Calculated properties

crystal; space group; case; functional; remark; result
La2GaAl2Ge; P-6m2; +1% biaxial strain in the (0001) plane, other dimensions held; HISS+SOC; -; "density of states N(E) averaged over approximately E_F ± 0.2 eV 0.353 states/eV per atom; E_strained − E_unstrained 3.285 meV/atom; avg. in-plane stress (+ = tension) 2.129 GPa"
Mg2Cd3Se3S2; Cm; -; PET-OMat-S (machine-learned potential); -; "shear sound speed (polycrystalline) 1.979 km/s; Debye temperature derived from elastic moduli 220.5 K"
Hf5In; P-62m; -; DFT-HSE06; -; formation energy -0.1 eV per atom
AgTaO₃ (silver tantalate); C2/m, #12; -; r2SCAN+D3(BJ)-ATM; without LO-TO splitting; highest Γ-point phonon frequency 931 cm⁻¹
Rh₂In₂Sn; P3̄m1, #164; (0001) biaxial strain, ε = -1.5%; SevenNet-l3i5 (machine-learned potential); -; lowest ω_opt(Γ) (< 0 if imaginary) 91.19 cm⁻¹
BaAs₃; C2/m, #12; (001) biaxial strain, ε = -0.8%; DFT-PBEsol; -; lowest ω_opt(Γ) (< 0 if imaginary) 41.06 cm⁻¹
Ta₂VNi; P4/mmm, #123; -; DFT-PBEsol; -; bulk modulus B 216 GPa
HfPbO4; Pmmm; -; DFT-PBEsol; -; formation energy -2.2 eV per atom